Calculated properties

Ga₄Ni₆Ca (space group P6̄m2, no. 187) | DFT (r2SCAN) | average volume per atom: 13.6 A^3/atom